DFT results

La3Pd3AsP2 (space group P63/mmc) by DFT (r2SCAN) -> formation energy -1.42 eV atom⁻¹
LuRhB (space group I41md) by DFT (r2SCAN) -> formation energy -0.66 eV atom⁻¹
monoclinic thallium silver telluride TlAg5Te3 (space group P21/m, no. 11) by DFT-PBE -> formation energy -0.10 eV atom⁻¹
monoclinic lead oxide Pb29O50 (space group Pm, no. 6), NM calculation by r²SCAN+rVV10 -> formation energy -1.04 eV atom⁻¹
NaScW2O8 (space group P2/c) by DFT (r2SCAN) -> formation energy -2.70 eV atom⁻¹
tetragonal cobalt niobium oxide Co2NbO6 (space group P42/mnm, no. 136) by DFT (r2SCAN) -> formation energy -1.79 eV atom⁻¹
NpB2 (space group P6/mmm) by DFT-PBE -> formation energy -0.43 eV atom⁻¹
monoclinic potassium manganese sulfide KMnS2 (space group C2/c, no. 15) by r²SCAN+rVV10 -> formation energy -1.13 eV atom⁻¹
triclinic lithium tantalum tungsten boride LiTa2WB6 (space group P-1, no. 2) by DFT-PBE -> formation energy -0.53 eV atom⁻¹
triclinic F4 O3 S2 (space group P-1, no. 2) by r²SCAN+D4 -> formation energy -1.53 eV atom⁻¹
rhombohedral B1 O3 Tl1 (space group R-3c, no. 167) by r²SCANh -> formation energy -1.71 eV atom⁻¹
hexagonal lanthanum rhodium zinc silicide LaRh3ZnSi (space group P-6m2, no. 187) by DFT (r2SCAN) -> formation energy -0.86 eV atom⁻¹
monoclinic I1 P6 Tl1 (space group C2, no. 5) by r²SCAN+rVV10 -> formation energy -0.14 eV atom⁻¹
monoclinic lead tetrafluoroberyllate (space group P21/m, no. 11) by r²SCAN+rVV10 -> formation energy -3.07 eV atom⁻¹
tetragonal Li-Pt-Zn-Al compound Li2Pt4ZnAl (space group P4/mmm, no. 123) by DFT (r2SCAN) -> formation energy -0.78 eV atom⁻¹
tetragonal Mn-Fe-Co-Sn compound MnFeCo4Sn2 (space group P4/mmm, no. 123) by DFT (r2SCAN) -> formation energy -0.11 eV atom⁻¹
triclinic Ca6 F40 Ge1 Ti6 (space group P1, no. 1) by r²SCAN+U -> formation energy -3.77 eV atom⁻¹
tetragonal Si1 Te4 Zn2 (space group I-4, no. 82) by DFT (r2SCAN) -> formation energy -0.35 eV atom⁻¹
Mn3RhAl4 (space group P4/mmm) by DFT (r2SCAN) -> formation energy -0.51 eV atom⁻¹
monoclinic mercury gold selenide HgAu2Se2 (space group C2/m, no. 12) by HSE06+D3 -> formation energy -0.08 eV atom⁻¹
tetragonal potassium copper manganese sulfide KCuMnS2 (space group I-4m2, no. 119) by DFT (r2SCAN) -> formation energy -1.04 eV atom⁻¹
monoclinic potassium copper gallium oxide KCuGaO3 (space group C2/c, no. 15) by DFT (r2SCAN) -> formation energy -1.40 eV atom⁻¹
trigonal rubidium thallium molybdenum oxide RbTlMo2O8 (space group P-3, no. 147) by DFT (r2SCAN) -> formation energy -1.88 eV atom⁻¹
hexagonal sodium molybdenum sulfide NaMo3S6 (space group P6322, no. 182) by r²SCAN+rVV10 -> formation energy -0.97 eV atom⁻¹
LiCd (space group P63/mmc) by DFT (r2SCAN) -> formation energy -0.16 eV atom⁻¹
tetragonal Ca3 Cu1 F4 O2 (space group P4/mmm, no. 123) by DFT (r2SCAN) -> formation energy -3.34 eV atom⁻¹
monoclinic Ni1 Se1 Te1 (space group P21/c, no. 14) by DFT (r2SCAN) -> formation energy -0.27 eV atom⁻¹
monoclinic lithium manganese fluoride LiMn2F6 (space group C2, no. 5) by r²SCAN+U -> formation energy -2.94 eV atom⁻¹
triclinic Ca1 Co1 H6 Li1 O6 (space group P1, no. 1) by r²SCAN+rVV10 -> formation energy -1.55 eV atom⁻¹
K2FeF4 (space group I4/mmm) by r²SCAN+rVV10 -> formation energy -2.79 eV atom⁻¹
tetragonal cesium palladium iodide Cs2PdI6 (space group I4/mmm, no. 139) by DFT (r2SCAN) -> formation energy -0.93 eV atom⁻¹
rhombohedral Cs-Sn-Bi compound Cs3Sn3Bi (space group R3m, no. 160) by r²SCAN+rVV10 -> formation energy -0.38 eV atom⁻¹